{"formula": "orthorhombic-II HfO2", "xc": "DD-RSH-CAM with spin-orbit coupling", "calculated excess of the smallest direct bandgap over the fundamental bandgap at the DD-RSH-CAM level [eV]": 0.00}